- silicon–hydrogen bond scission in SiH2(OH)-H on reaction with OH⁻ under aqueous conditions, 3 further explicit waters, etchant at 1 mol/L, associative path: ωB97M-V/SMD//B3LYP-D4 (remark: this method missed its lab check) Eel(reactant complex) − Eel(separated reactants) -73.3 kJ/mol, E_elec rel. to isolated reactants (TS1, Si-O formation/H transfer) -20.8 kJ/mol, electronic energy of the first intermediate (adduct) relative to the separated reactants -55.0 kJ/mol, electronic energy ΔE of the second TS (rupture of the Si–H bond) measured from the separated reactants -15.6 kJ/mol, electronic energy change from the isolated reactants to the second intermediate (bond cleaved, center bearing a new group) -45.8 kJ/mol, electronic energy of the third transition state (hydrogen transfer) with respect to the separated reactants -37.2 kJ/mol
- the aqueous cleavage of the Ge-H bond of Ge(GeH3)3-H (a cluster model of germanium) by F⁻ with NH4⁺, 3 further explicit waters, etchant at 1 mol/L, its parts already together, direct path with no adduct: ωB97M-V/SMD//B3LYP-D4 (remark: this method missed its lab check) Eel(reactant complex) − Eel(separated reactants) -33.2 kJ/mol, electronic energy of the transition state relative to the separated reactants (Ge-F forms, Ge-H breaks and H transfer) 104.7 kJ/mol, electronic energy of the post-reaction complex with respect to the separated reactants 20.6 kJ/mol
- HF-induced splitting of SiH2(GeH3)-OH (SiGe model cluster) at its Si–O bond with H3O⁺ as co-reactant under aqueous conditions, 3 further explicit waters, etchant at 1 mol/L, its parts already together, associative path: ωB97M-V/SMD//B3LYP-D4 (remark: this method missed its lab check) Eel(reactant complex) − Eel(separated reactants) -38.4 kJ/mol, ΔEel(separated reactants → TS1, Si–F formation + 3 H transfers) -10.3 kJ/mol, relative electronic energy of the adduct intermediate (separated reactants set to zero) -61.4 kJ/mol, electronic energy of the post-reaction complex with respect to the separated reactants -60.7 kJ/mol
- acid hydrolysis of the Mo–O bond in the MoO3 cluster model MoO2(OH)-OMoO2OH by aqueous H3O⁺, 2 further explicit waters, etchant at 1 mol/L, hydrolysis: ωB97M-V/SMD//B3LYP-D4 (remark: this method missed its lab check; includes the metal's uptake of water; the metal may hold too few waters; forms with a further bridge, which can be much lower, were left out) Eel(reactant complex) − Eel(separated reactants) -63.3 kJ/mol, electronic energy of the transition state relative to the separated reactants (Mo-O breaks and H transfer) -14.1 kJ/mol, electronic energy of the post-reaction complex with respect to the separated reactants -32.4 kJ/mol